Calculated properties

Al-doped wurtzite CdS (P6₃mc) with 6.25% of the Cd sites replaced by Al (1.2×10²¹ cm⁻³), periodically repeated neutral impurity, at the pure host's r2SCAN+rVV10 lattice constants, SOC not included | LAK on r2SCAN geometries (remark: not checked against measurements) | ε_F − ε_c for the undoped host with a jellium background at matched electron concentration 1.286 eV
gaseous SnH2(thf), name: dihydrido(tetrahydrofuran)tin | binary-encounter-Bethe (BEB) theory on G0W0 levels//ωB97X-D3(BJ) (remark: not checked against measurements) | ionization rate constant K_iz for Maxwellian electrons at T_e = 2 eV 1.2e-15 m³/s | ionization rate constant K_iz for Maxwellian electrons at T_e = 3 eV 6.8e-15 m³/s | ionization rate constant K_iz for Maxwellian electrons at T_e = 5 eV 3.4e-14 m³/s | ionization rate constant K_iz for Maxwellian electrons at T_e = 10 eV 1.5e-13 m³/s
HfO2 (hafnium oxide) (Pca2_1, No. 29), polar o-phase (b < c < a setting), uniaxial tensile stress along [010], lateral stresses relaxed | r²SCAN | ε_trans along [100] at ε_axial = +15% -4.5 % | ε_trans along [100] at ε_axial = +16.2% -4.8 % | ε_trans along [100] at ε_axial = +17.5% -5.0 %
defect complex of N_O and H near the interface of amorphous SiO2 on amorphous InGaZnO4, distance from interface 1 into the amorphous InGaZnO4: 1.3 Å | r²SCAN (remark: one site in one model; the passivant doesn't stay bonded at the defect; its depth differs with its charge; not checked against measurements) | energy released on binding a free H atom, with the defect in charge state +1 both before and after 5.00 eV